DFT results

According to DFT-r2SCAN, La4Si2Sb in I-42d has a lattice constant a of 9.494 Å and a lattice constant c of 9.437 Å.

According to DFT-r2SCAN, W on the La site in rhombohedral CuLaO3 in R-3c (1 of 8 replaced) has a lattice constant a of 5.496 Å, a lattice constant c of 13.42 Å, an average nearest-neighbor distance at the 9-coordinate dopant site of 2.243 Å and a volume change per atom of 1.922 %.

At the DFT-r2SCAN level, Pb on the In site (6-fold site) in trigonal BiIn5Ag2Ni2 in P3m1 (1 of 15 replaced) shows a lattice constant a of 4.550 Å, a lattice constant c of 11.94 Å, an average nearest-neighbor distance at the 6-coordinate dopant site of 2.827 Å and a volume change per atom of 1.196 %.

At the DFT-HSE06 level, orthorhombic Ti2ScLiO6 in Pmc21 shows a lattice constant a of 7.437 Å, a b lattice parameter of 5.068 Å and a lattice constant c of 5.344 Å.

At the r2SCAN+D3(BJ) level, Si substituting for In (site 2 of 2) in In2Te5(I) in Cc (12.5% Si) shows a lattice constant a of 4.384 Å, a b lattice parameter of 16.40 Å, a lattice constant c of 13.61 Å, an average nearest-neighbor distance at the 4-coordinate dopant site of 2.569 Å and a volume change per atom of -0.874 %.

At the DFT-r2SCAN level, monoclinic Zr3SiO8 in Cm shows a lattice constant a of 22.05 Å, a b lattice parameter of 7.023 Å and a lattice constant c of 7.023 Å.

According to DFT-r2SCAN, Sn on the Nb site in orthorhombic NbAg3S2Se2 in Cmm2 (1 of 4 replaced) has a lattice constant a of 8.533 Å, a b lattice parameter of 8.922 Å, a lattice constant c of 6.173 Å, an average nearest-neighbor distance at the 4-coordinate dopant site of 2.478 Å and a volume change per atom of 2.846 %.

At the DFT-r2SCAN level, Ba on the Sr site in CrB-type SrGe in Cmcm (1 of 16 replaced) shows a lattice constant a of 4.845 Å, a b lattice parameter of 11.41 Å, a lattice constant c of 4.212 Å, an average nearest-neighbor distance at the 15-coordinate dopant site of 3.742 Å and a volume change per atom of 0.985 %.

According to DFT-r2SCAN, P substituting for Sb (site 1 of 3) in Ga2AlSb3 in Cc (5.56% P) has a lattice constant a of 7.486 Å, a b lattice parameter of 12.97 Å, a lattice constant c of 7.474 Å, an average nearest-neighbor distance at the 4-coordinate dopant site of 2.436 Å and a volume change per atom of -1.947 %.

At the DFT-r2SCAN level, In on the Cd site (site 2 of 2) in monoclinic ordered Cd0.6Hg0.4Se in Cm (1 of 9 replaced) shows a lattice constant a of 7.572 Å, a b lattice parameter of 21.84 Å, a lattice constant c of 4.369 Å, an average nearest-neighbor distance at the 4-coordinate dopant site of 2.639 Å and a volume change per atom of 1.193 %.

At the DFT-r2SCAN level, orthorhombic FeLi2Br4 in Cmmm shows a lattice constant a of 7.819 Å, a b lattice parameter of 10.77 Å and a lattice constant c of 3.868 Å.

According to DFT-r2SCAN, orthorhombic Sc5Si2Bi in Fmmm has a lattice constant a of 10.34 Å, a b lattice parameter of 10.35 Å and a lattice constant c of 12.74 Å.

According to DFT-r2SCAN, VRh6Al in P4/mmm has a lattice constant a of 5.358 Å and a lattice constant c of 3.771 Å.

At the DFT-HSE06 level, trigonal Cd9Se3Te5S in P31m (intermediate pair) shows a lattice constant a of 7.773 Å, a lattice constant c of 22.00 Å and a d_min(S–S) of 7.148 Å.

At the DFT-r2SCAN level, hexagonal VMoCr2N4 in P-6m2 shows a lattice constant a of 2.764 Å and a lattice constant c of 10.50 Å.

At the DFT-r2SCAN level, monoclinic PbHfCa2O6 in P21/c shows a lattice constant a of 5.601 Å, a b lattice parameter of 5.817 Å and a lattice constant c of 9.802 Å.

At the DFT-r2SCAN level, Ti substituting for Ca (11-fold site) in Ca3SiO in Imma (1 in 18) shows a lattice constant a of 6.622 Å, a b lattice parameter of 9.237 Å, a lattice constant c of 6.672 Å, an average nearest-neighbor distance at the 2-coordinate dopant site of 2.167 Å and a volume change per atom of -1.643 %.

According to DFT-r2SCAN, Ge on the Sb site (site 6 of 6) in monoclinic Al5InSb6 in Pm (1 of 12 replaced) has a lattice constant a of 7.578 Å, a b lattice parameter of 4.374 Å, a lattice constant c of 10.80 Å, an average nearest-neighbor distance at the 4-coordinate dopant site of 2.497 Å and a volume change per atom of -1.934 %.

According to DFT-r2SCAN, P on the N site (next to 2 Ge and 2 Si) in orthorhombic SnGe2Si3N8 in Imm2 (1 of 16 replaced) has a lattice constant a of 5.851 Å, a b lattice parameter of 5.841 Å, a lattice constant c of 8.295 Å, an average nearest-neighbor distance at the 4-coordinate dopant site of 2.185 Å and a volume change per atom of 5.253 %.

According to r2SCAN+D3(BJ), As on the Se site (site 2 of 4) in trigonal Ga3In5Te4Se4 in P3m1 (1 of 12 replaced) has a lattice constant a of 4.080 Å, a lattice constant c of 33.91 Å, an average nearest-neighbor distance at the 3-coordinate dopant site of 2.491 Å and a volume change per atom of -0.420 %.

According to DFT-PBEsol, Ag on the Co site in hexagonal CoCsCl3 in P63/mmc (1 of 6 replaced) has a lattice constant a of 7.129 Å, a lattice constant c of 5.925 Å, an average nearest-neighbor distance at the 6-coordinate dopant site of 2.645 Å and a volume change per atom of 2.512 %.

At the DFT-r2SCAN level, monoclinic TaTiC2 in P2/m shows a lattice constant a of 5.390 Å, a b lattice parameter of 3.118 Å and a lattice constant c of 7.634 Å.

According to DFT-r2SCAN, tetragonal PbTl4Te3 in I4/mcm has a lattice constant a of 8.951 Å and a lattice constant c of 13.34 Å. Measurements on it find a = 8.84, c = 13.06 Å (tetragonal).

According to DFT-r2SCAN, Ba on the Sr site in rhombohedral RhScSr3O6 in R-3c (1 of 12 replaced) has a lattice constant a of 9.729 Å, a lattice constant c of 11.06 Å, an average nearest-neighbor distance at the 8-coordinate dopant site of 2.705 Å and a volume change per atom of 1.194 %.